orthorhombic Al2Ga2Zn5Ni8Zr [Amm2] | DFT-r2SCAN | shear elastic modulus 50 GPa | Young's modulus 135 GPa